First-principles data

The etch step *In + *PH2 + HBr(g) → *In-Br + PH3(g) (HBr turning PH2 into PH3; once the site has reacted with 2 HBr) on unpassivated InP(110) surface (in-plane supercell area: 1.47 nm2) was studied in ωB97M-V//r²SCAN+rVV10 (remark: not checked against measurements; the reference surface relaxed to a lower form), where its adsorption energy before reaction (negative if bound) equals -0.36 eV, its reaction energy (from the separated reactants to the separated products) equals -0.72 eV and its reaction energy (from the separated reactants to the adsorbed products, before desorption) equals -1.93 eV.
Within G0W0@r²SCAN + r²SCAN+rVV10 relaxation energies, Zr at the Zn position (Zr_Zn) in ordered Mg0.5Zn0.5Se (space group P-4m2, no. 115) (ordered alloy) (remark: less sure for a partly filled d or f shell; the host's gap may be too narrow; not converged with the cell's size; not checked against measurements) is found to have a transition level above valence band (+2/+1) of 1.96 eV.
Within B3LYP-D4/C-PCM, the transition state in the aqueous cleavage of the Hf-O bond of Hf(OSiH3)2(OH)-OSiH3 (a cluster model of a silicate of Hf) by water (3 further explicit waters, in pure water, hydrolysis; at this point: Hf-O breaks) is found to have a Hf-O distance (bond to the leaving group) of 3.371 Å and a magnitude of the imaginary frequency of 50 cm-1.
an antiparallel bilayer of GaSe-type GaTe with its upper layer shifted 1/6 of the cell's long diagonal from AbbA AccA stacking (sites lettered from the bottom, anions in capitals, AbbA BaaB is at 1/3) was studied in r²SCAN+rVV10 (remark: not checked against measurements), where its energy relative to AbbA BaaB stacking equals 51.80 meV per unit cell and its interlayer spacing between the facing atomic planes equals 3.995 Å.